{"formula": "amorphous In-Ga oxide (In:Ga = 3:1)", "case": "In atom (bonded to 7 O; to 6 O without the defect; 3.43 Å from the defect) at interstitial H (charge -1; as a hydroxyl; nearest metals Ga at 2.3 Å, In at 2.6 Å, In at 2.8 Å, Ga at 3.0 Å and In at 3.3 Å)", "xc": "LAK on r2SCAN geometries", "remark": "such values missed their lab check, which had only other elements; a learned potential made the glass; the structure isn't a minimum in HSE06; it may ionize in a larger cell; metals trap two of the electrons, and in HSE06 such forms are almost never as stable as charge +1; includes a lasting rearrangement of the glass", "¹¹⁵In quadrupolar coupling constant C_Q [MHz]": -292}
{"formula": "Ni3Si", "sg": "Pm-3m, no. 221", "case": "Ca impurity, element-rich limits at μi = μi(pure element) or where a vacancy formation energy reaches zero, other compounds neglected", "xc": "optB86b-vdW on r2SCAN geometries", "remark": "the same calculation in r2SCAN missed its lab check; this route is in doubt", "activation energy for Ni-vacancy-mediated diffusion at equilibrium under Ni-rich conditions, referenced to the most stable site [eV]": 3.76, "equilibrium activation energy for diffusion by the Ni vacancy mechanism, relative to its most stable site (Si-rich limit) [eV]": 1.54}
{"formula": "substitutional Ga on an Hf site near the amorphous HfO2/amorphous InGaZnO4 interface", "case": "z = 2.0 Å into a-HfO2 (z = 0 at interface 2), bonding neighbors: 6 O", "xc": "hybrid DFT (HSE06)", "remark": "one site in one model; a metastable level; this method missed its lab check; includes rebonding", "vertical defect level above the valence band edge of amorphous InGaZnO4, charge state 0 to -1 [eV]": 3.29, "E_rel (q: 0 → -1, after the vertical transition) [eV]": 2.29, "ΔQ (0/-1) [amu^½ Å]": 7.3}
{"formula": "fluorinated β-Ga2O3(010), with 2.9 terminal F and 8.7 bridging F per nm²", "case": "Hf atom (in Cl3Hf; bonded to 3 Cl, and to 3 F of the surface) of reacted HfCl4 (split into Cl3Hf (on F and Ga) and Cl (on Ga)), coverage 0.73 per nm²", "xc": "r2SCAN ΔSCF on r2SCAN+rVV10 geometries", "remark": "not checked against measurements; the surface is metastable, as it has a lower form; other products may be lower; less sure for a transition metal in a compound", "Hf 4f7/2 binding energy shift relative to Hf bonded to 4 Cl in gas-phase HfCl4 [eV]": -0.02, "initial-state term of ΔEB(Hf 4f7/2) relative to Hf attached to 4 Cl in HfCl4 gas [eV]": 0.76, "final-state effect on the Hf 4f7/2 core-electron binding energy shift from Hf bonded to 4 Cl in gaseous HfCl4 [eV]": -0.78}
{"formula": "gas-phase DEA reaction TaF4(NiPr2) + e⁻ → TaF3(NiPr2) + F⁻", "xc": "ωB97M-V//ωB97X-D3(BJ)", "remark": "not checked against measurements", "thermochemical threshold at 0 K [eV]": 2.67}
{"formula": "α-AlF3(01-12) at its sixfold site", "case": "reaction Al* + 3 F* + CF3COOH(g) → Al vacancy + AlF2(CF3COO)(g) + HF(g) at a top Al atom (originally bonded to 6 F), 1.92 nm² cell", "xc": "RPBE//r2SCAN+rVV10", "remark": "r2SCAN+rVV10 missed its lab check on which materials etch", "overall reaction energy per removed atom [eV]": 3.24}
{"formula": "a-InGaZnO4:H_i", "case": "n = 64 electron-trap sites, EF = E_CBM", "xc": "DD-PBE0", "remark": "a learned potential made the glass", "proportion of sites with equilibrium charge state -1 [%]": 8}
{"formula": "AlN(10-10), with one F on each top Al and one H on each top N", "case": "etch step *Al + *NH2 + HBr(g) → *Al-Br + NH3(g) (HBr turning NH2 into NH3; once the site has reacted with 1 HBr), 0.93 nm² cell", "xc": "r2SCAN+rVV10", "remark": "the reference surface relaxed to a lower form; the saddle covers only a later part of the step", "Al-Br distance at the transition state (a bond that the reaction forms) [Å]": 2.82, "N-H distance at the transition state (a bond that the reaction forms) [Å]": 1.06, "scissile Br–H bond length in the transition structure [Å]": 1.99, "N-Al bond length at the saddle point, shorter of two broken bonds [Å]": 1.98, "transition-state N-Al bond length, longer of the two bonds broken [Å]": 2.69}
{"formula": "aminated monoclinic HfO2(001), with 3.8 bridging NH2 and 3.8 bridging OH per nm²", "case": "F atom (bonded to B, and to Hf of the surface) of intact adsorbed BF3, coverage 0.95 per nm²", "xc": "r2SCAN+rVV10", "remark": "the surface is metastable, as it has a lower form", "F–B bond length [Å]": 1.45, "r(F_ads–Hf_surf) [Å]": 2.46, "height above the topmost non-hydrogen atom of the adsorbate-free surface [Å]": 0.7}
{"formula": "Si0.5Ge0.5(100)-(2×1) with one Cl per dimer atom", "case": "etch step Cl(g) → Cl (on the site's own Ge), with none of the surface's bonds parted, though Ge-Ge is stretched to 3.0 Å (the first reaction of Cl• near the Ge-Si dimer bond of (*Ge)2(*SiCl)GeCl), site Ge initially bonded to Cl (2.16 Å), Ge (2.44 Å), Ge (2.45 Å) and Si (2.47 Å), 1.22 nm² cell", "xc": "rev-vdW-DF2//r2SCAN+rVV10", "remark": "r2SCAN+rVV10 missed its lab check on barriers; a structure isn't fully relaxed; another bond may react more easily; its electronic state is in doubt; one random arrangement of the alloy; semilocal DFT tends to lower or remove radicals' barriers; the etchant has already bound at the start; the saddle covers only part of the step; the saddle may be that of another motion", "Ea,rev [eV]": 0.08}
{"formula": "amorphous oxide of In and Ga in the atomic ratio 1:1", "case": "O atom (of a hydroxyl; neighbours Ga at 1.94 Å (which has 5 O), In at 2.32 Å (6 O), In at 2.59 Å (5 O); H at 0.970 Å; 0.97 Å from the defect) at interstitial H (charge -1; as a hydroxyl; nearest metals Ga at 2.3 Å, Ga at 2.6 Å, In at 2.6 Å, In at 2.9 Å and Ga at 3.1 Å)", "xc": "LAK ΔSCF on r2SCAN geometries", "remark": "a learned potential made the glass; metals trap two of the electrons, and in HSE06 such forms are almost never as stable as charge +1; includes a lasting rearrangement of the glass; without the cell's charged background, about 0.2 eV higher per unit of positive charge", "ΔBE(O 1s) relative to the O mean in the defect-free film [eV]": 1.94}
{"formula": "rhombohedral perovskite LaAlO3", "case": "Hf atom occupying an Al lattice site next to interstitial H, charge state 0, C1 symmetry", "xc": "RPBE at r2SCAN's lattice", "length of the defect's H-Hf bond [Å]": 1.897}